[r2SCAN meta-GGA] Mn3Rh2Se8 (C2/m): net magnetic moment μ = 0.0 Bohr magnetons per atom